{"compound": "adsorbed MoO₂F on Mo(111)", "method": "rev-vdW-DF2", "shortest bond from adsorbate Mo to surface Mo [angstrom]": 2.48, "nearest surface Mo distance from adsorbate F [angstrom]": 2.03, "nearest surface Mo distance from adsorbate O [angstrom]": 2.03, "d_Mo–F of the adsorbed species [angstrom]": 2.19, "longest Mo-O bond length in the adsorbate [angstrom]": 2.00}
{"compound": "neutral Zr atom interacting with a neutral Ag atom in vacuum", "system": "lowest electronic state found, spin-unrestricted", "method": "scalar-relativistic r2SCAN", "remark": "spin-contaminated, so the true ground state's may differ", "N↑ − N↓ at 0.45 Å separation": 1}
{"compound": "reaction Zn(Me-amd)* → Zn* + Me-amd* on Cu(111)", "system": "Me-amd: N,N'-dimethylacetamidinate", "method": "harmonic transition-state theory on RPBE//rev-vdW-DF2", "remark": "the saddle has no imaginary mode on a rigid slab", "log10 k_fwd (s⁻¹) at 200 °C": 8.2, "log10 k_fwd (s⁻¹) at 300 °C": 8.9, "log10 k_fwd (s⁻¹) at 400 °C": 9.4, "common logarithm of the rate constant of the back reaction in s⁻¹ per site, at 300 °C and unit coverages": 10.5}
{"compound": "C15 HfNi₂", "space_group": "Fd3̄m, no. 227", "system": "r2SCAN structure", "method": "PBEsol", "ρ₀λ product (constant mean free path approximation) [×10⁻¹⁶ Ω m²]": 14.6}
{"compound": "interstitial H near the interface of amorphous HfO2 on amorphous InGaZn4O7", "system": "5.8 Å into the amorphous HfO2 from interface 2, bonded to 1 O at charge +1, bonded to 2 Hf at charge -1", "method": "HSE06", "remark": "one site in one model", "spin-only total magnetic moment of the supercell, charge state 0 [μB]": 1, "nearest-neighbour distance of the H atom (H–Hf), q = 0 [angstrom]": 2.373, "intrinsic atomic orbital (IAO) partial charge of H in charge state 0 [e]": 0.03, "Hirshfeld spin on the main spin-bearing atom, H, q = 0 [μB]": 0.52}
{"compound": "neutral Zn atom interacting with a neutral Se atom in vacuum", "system": "lowest electronic state found, head-on collision, by centre-of-mass energy", "method": "scalar-relativistic r2SCAN", "remark": "not checked against measurements", "r_min(E = 1 eV) [angstrom]": 1.743, "r_min(E = 3 eV) [angstrom]": 1.647, "r_min(E = 10 eV) [angstrom]": 1.469, "r_min(E = 30 eV) [angstrom]": 1.255, "r_min(E = 100 eV) [angstrom]": 1.004, "r_min(E = 300 eV) [angstrom]": 0.798}
{"compound": "an N dangling bond (backed by three Ga) near the interface of HfO2 on GaN(0001)", "system": "1.3 Å into the GaN from interface 2, the N face, (000-1), of GaN against HfO2, Fermi level at the VBM of GaN, against H2 molecules", "method": "HISS", "remark": "one site in one model; the defect moves or rebonds away from this site; not checked against measurements", "formation energy in charge state +1, referenced to the H-passivated site [eV]": 0.74}
{"compound": "a-WO₃ with 4.1 OH/nm² (W native oxide model)", "system": "MoOCl4 adsorbed, 1.46 nm² cell", "method": "r2SCAN+rVV10", "remark": "one patch of a glass that a learned potential made", "μ_cell(after adsorption) − μ_cell(before adsorption), positive for the positive end outward [e Å]": -0.14, "ΔZPE for adsorption [eV]": 0.02, "entropy of adsorption in the harmonic approximation at 250 °C and 1 bar [J/(mol K)]": -175}
{"compound": "polar orthorhombic ZrO₂(111) thin film (space group Pca2_1) with aluminum (111) top and bottom electrodes shorted together", "system": "6 cation planes thick, fcc Al strained to fit the film, abrupt single-domain model, polarization counted from cubic fluorite", "method": "PBEsol with a finer k-mesh on r2SCAN+rVV10 geometries", "remark": "the same calculation in HSE06 missed its lab check", "Φn (P pointing away from the interface) [eV]": 0.70, "electron injection barrier at the electrode to which the polarization points [eV]": 0.81, "hole Schottky barrier height with polarization pointing away from the interface [eV]": 3.14, "hole barrier height for polarization directed toward the interface [eV]": 3.03}
{"compound": "amorphous Na2Si2O5", "system": "reaction Si-O + H2O → Si-OH + H-O of one molecule with one Si-O bond, at one 1.56 Å bond picked as typical, with the attacked Si bonded to 4 O, and the leaving O to 1 Si and 3 Na at angles of 112°, 113° and 144° to the bond", "method": "PBE0-D3(BJ) on r2SCAN+rVV10 geometries", "remark": "not checked against measurements; a learned potential made the glass; other bonds change too; the search is unsure in glasses with a metal; includes a lasting rearrangement of the glass", "energy of the pre-reaction complex relative to the gas-phase molecule and the bare glass [eV]": -0.42}
{"compound": "gas-phase dissociation Nb(NtBu)F3⁻ → NbF3⁻ + NtBu", "method": "ωB97M-V//ωB97X-D3(BJ)", "remark": "not checked against measurements; a ground state's spin is unsure", "ΔE_diss(0 K) [eV]": 5.32}
{"compound": "a-In–Ga–Zn–O with cation ratio In:Ga:Zn = 1:1:2", "system": "O atom (bonded to 1 In, 1 Ga and 2 Zn at 1.88 to 2.31 Å), defect-free, quenched sample 6", "method": "LAK on r2SCAN geometries", "remark": "such values missed their lab check; a learned potential made the glass; the sign means little, as η is near 1", "electric quadrupole coupling constant C_Q of the O-17 nucleus [MHz]": -1.70}
{"compound": "gas-phase dissociation MoCp2H2 → MoCp2H + H", "method": "r2SCAN-D4//ωB97X-D3(BJ)", "remark": "not checked against measurements", "bond dissociation energy at 0 K [eV]": 2.77}
{"compound": "4H-SiC", "space_group": "P63mc", "system": "interstitial F next to interstitial O, 4H polytype, charge +1, on the C site with 4 Si at 1.88 to 1.90 Å, atom: C with 1 O at 1.40 Å, 1 F at 1.46 Å and 2 Si at 1.87 Å, 1.4 Å from the defect", "method": "PBEsol ΔSCF on r2SCAN geometries", "remark": "such values missed their lab check", "carbon 1s core-electron binding energy minus its value at the same site in the defect-free lattice [eV]": 4.59, "C 1s XPS chemical shift vs. the mean of all carbon sites in the defect-free crystal [eV]": 4.56}
{"compound": "polar o-phase (Pca21) ZrO₂ (001) film with 6 layers of metal ions and vacuum on both sides", "system": "polar axis c, with 2 × (O replaced by 2 F) on each face per 27 Å² cell, faces named by its polarization as cut", "method": "HSE06 on r2SCAN+rVV10 geometries", "remark": "not checked against measurements; the film left that phase as it relaxed, and what it became depends on the search", "surface excess energy per unit area, averaged over the top and bottom surfaces and referenced to the crystal and free HF and H₂O at 0 K [J/m^2]": -1.547, "relative energy (references: monoclinic P21/c bulk, free HF and free H₂O, 0 K) [meV per cation]": -366.8, "vacuum-level shift on going from the negatively to the positively polarised face [eV]": 0.00}
{"compound": "gas-phase reaction WF6 + cyclo[NHSiH2NHSiH2] → W(NHSiH2NHSiH2F)F5", "system": "second reactant: a molecular model of a silazane ring of two Si; surface modeled: silicon nitride", "method": "ωB97X-D3(BJ)", "remark": "a structure keeps a stray imaginary mode", "S(TS) − S(separated reactants) at 298 K and 1 bar on the singlet spin surface [J/(mol K)]": -182.0, "ΔZPVE from the separated reactants to the singlet TS [kJ/mol]": 11.9}
{"compound": "surface reaction CH₃CH₂C(ads) → CH₃CHC(ads) + H(ads) on C49-TiSi₂(021) with Si termination (lattice parameters a < c < b)", "method": "harmonic transition-state theory on r2SCAN+rVV10//rev-vdW-DF2", "remark": "the same calculation in rev-vdW-DF2 missed its lab check on barriers", "log10 k_fwd (s⁻¹) at 200 °C": 1.2, "log10 k_fwd (s⁻¹) at 300 °C": 3.2, "log10 k_fwd (s⁻¹) at 400 °C": 4.5, "common logarithm of the rate constant of the back reaction in s⁻¹ per site, at 300 °C and unit coverages": 5.1}
{"compound": "Cu₂O(100) with 5.6 bridging OH per 100 Å² (model for the native oxide on copper)", "system": "reaction H2 → H* + H*, 1.43 nm² cell", "method": "rev-vdW-DF2//r2SCAN+rVV10", "remark": "r2SCAN+rVV10 missed its lab check on barriers; a higher saddle may lie on the way; a lower path may exist", "transition-state energy relative to the adsorbed state [eV]": 1.40, "ETS − E(separated reactants) [eV]": 1.33}
{"compound": "single Mn atom on S-deficient freestanding monolayer 1T-SnS₂, with a closest pair of S atoms removed from the top and bottom surfaces", "method": "rev-vdW-DF2 on r2SCAN+rVV10 geometries", "remark": "the same calculation in r2SCAN+rVV10 missed its lab check; a lower state that displaces an atom of the sheet isn't counted", "−ΔE_ads at the most stable site, relative to the free atom [eV]": 3.68, "energy of the lowest-energy site referenced to the adatom on the pristine sheet [eV]": -0.25}
{"compound": "short-circuited TiN(111)/Hf₀.₅Zr₀.₅O₂(001)/TiN(111) capacitor with a polar Pca2_1 film and Ti-terminated electrodes", "system": "8 cation planes thick, ordered alloy, rock-salt TiN strained to fit the film, abrupt single-domain model, polarization counted from cubic fluorite, with 1/6 O removed for each outermost cation at its top interface, polarized toward the top interface", "method": "PBEsol with a finer k-mesh on r2SCAN+rVV10 geometries", "remark": "the same calculation in HSE06 missed its lab check; a band edge is near the Fermi level in r2SCAN+rVV10, so carriers may spill into the film", "Φn (P pointing away from the interface) [eV]": 0.69, "electron injection barrier at the electrode to which the polarization points [eV]": 0.27, "hole Schottky barrier height with polarization pointing away from the interface [eV]": 3.33, "hole barrier height for polarization directed toward the interface [eV]": 3.74}
{"compound": "wurtzite ZnO with 16.7% Li and 16.7% In on the cation sublattice", "system": "stress-free, one quasi-random Zn32Li8In8O48 cell, single domain", "method": "r2SCAN+rVV10", "clamped-ion piezoelectric stress constant e33 [C m⁻²]": -0.47, "ionic contribution to the piezoelectric coefficient e33 [C m⁻²]": 2.69, "clamped-ion elastic constant C33 [GPa]": 279}
{"compound": "Al,Ti-codoped t-HfO₂ (P42/nmc) with 12.5% Al and 6.25% Ti on the cation sublattice and 3.12% of O sites vacant for charge compensation", "system": "stress-free, one quasi-random Hf26Al4Ti2O62 cell", "method": "r2SCAN+rVV10", "remark": "the tetragonal cell is distorted, and is tetragonal only on average", "ρ [g/cc]": 9.338, "effective frequency of the polar lattice vibrations [cm⁻¹]": 271}
{"compound": "an N vacancy near the interface of Si4O5N2 on Si(001)", "system": "3.0 Å into the amorphous Si4O5N2 from interface 2, at a site bonded to 3 Si", "method": "r2SCAN", "remark": "one site in one model; shallow levels aren't counted; the defect moves or rebonds away from this site", "q(EF = E_VBM), Si [e]": 1, "defect charge state with the Fermi level at the Si conduction band edge [e]": -1}
{"compound": "CuAl2", "space_group": "I4/mcm", "system": "Ir on Cu's site", "method": "PBEsol", "remark": "not checked against measurements", "relative formation energy of Ir (most stable site = 0) under extreme Cu-rich conditions, at which a native defect forms at no energy cost [eV]": 0.00, "relative formation energy of Ir (most stable site = 0) under extreme Al-rich conditions, at which a native defect forms at no energy cost [eV]": 0.00, "relative formation energy of Ir (most stable site = 0) at chemical potentials midway between the two limits [eV]": 0.00}
{"compound": "(111)-oriented CoSi₂ with a bare surface ending in the atomic planes Si, Co, Si", "system": "surface Si atom (bonded to 3 Co and 2 Si, and to N of the adsorbate; 0.1 Å above the adsorbate-free surface's top heavy atom; one of 2 alike) beside intact adsorbed Zr(NEtMe)4, coverage 0.91 per nm²", "method": "r2SCAN ΔSCF on r2SCAN+rVV10 geometries", "remark": "its lab check passed, but had no case like this", "Si 2p3/2 XPS peak position on a Fermi-referenced binding-energy scale calibrated with one measured line [eV]": 99.38, "Si 2p3/2 core-level shift with respect to the substrate line [eV]": -0.01, "initial-state part of BE(Si 2p3/2) − BE(substrate Si 2p3/2) [eV]": -0.05, "relaxation contribution to the Si 2p3/2 chemical shift with respect to the substrate peak [eV]": 0.04}
{"compound": "low-density a-InGaZnO₄ (ρ = 5.53 g/cm³)", "system": "O atom (bonded to 2 Ga and 1 Zn at 1.82 to 1.97 Å), defect-free, quenched sample 7", "method": "r2SCAN with semicore states", "remark": "such values missed their lab check; a learned potential made the glass", "electric quadrupole coupling constant C_Q of the O-17 nucleus [MHz]": 5.88}
{"compound": "bare Ru(0001) versus dried amorphous SiO2, with strained, exposed Si and 1.4 free OH per nm²", "system": "initial uptake of tricarbonyl(trimethylenemethane)ruthenium after the inhibitor aniline (100 Pa; a full layer wherever it stays), precursor at 10 Pa", "method": "transition-state theory on r2SCAN+rVV10 (no better than guessing on published processes)", "remark": "this method missed its lab check on sticking probabilities; first steps on ideal surfaces, not a film's selectivity; one patch of a glass that a learned potential made; the slab has a lower form; this approach missed its lab check on selectivity; uptake on Ru(0001) may be too high; uptake on dried SiO2 may be too high", "log10 of the uptake rate on Ru(0001) over that on dried SiO2 (150 °C)": 12.1}
{"compound": "splitting of CH₂NH* into CH₂* + NH* on the mixed nickel/silicon-terminated NiSi(111) surface", "method": "optB88-vdW//rev-vdW-DF2", "remark": "not checked against measurements", "reaction energy with each species adsorbed separately [eV]": -0.35}
{"compound": "Ir(111) + 3.9 Cl nm⁻² (terrace)", "system": "etch step *IrCl2 + *Cl → IrCl3(g) (the Ir is an adatom, and takes Cl from the terrace), 1.02 nm² cell", "method": "r2SCAN+rVV10", "remark": "the open-shell product is less sure", "ZPE correction to ΔEr to the separated products [eV]": -0.02}
{"compound": "an SnS-type monolayer of SnSe", "system": "at +4% strain along the zigzag axis with the other axis held, in a form with no polar shift, on the polar form's lattice", "method": "PBEsol", "remark": "not checked against measurements; the polar form is unstable", "E_tot w.r.t. the polar form [meV per 4-atom cell]": 1.32}
{"compound": "the reaction Ru(CO)5* → Ru(CO)4* + CO* on Ru/Si-terminated CsCl-type RuSi(110)", "method": "rev-vdW-DF2", "remark": "this method puts whole depositions too far uphill", "reaction energy with each species adsorbed separately [eV]": -1.64}
{"compound": "the gas-phase reaction RuO4 + Si(NH2)(OSiH3)3 → RuO3(OSi(OSiH3)3)(NH2)", "system": "second reactant: a molecular model of an amino group on oxide; surface modeled: silicon oxynitride", "method": "transition-state theory with Eckart tunneling on ωB97M-V//ωB97X-D3(BJ) (ωB97X-V for some structures)", "remark": "not checked against measurements; one step's saddle wasn't found in DFT", "decadic logarithm of the fraction of reactive collisions in the infinite-pressure limit at 100 °C": -17.9, "decadic logarithm of the fraction of reactive collisions in the infinite-pressure limit at 200 °C": -15.6, "decadic logarithm of the fraction of reactive collisions in the infinite-pressure limit at 300 °C": -14.1, "decadic logarithm of the fraction of reactive collisions in the infinite-pressure limit at 400 °C": -13.0}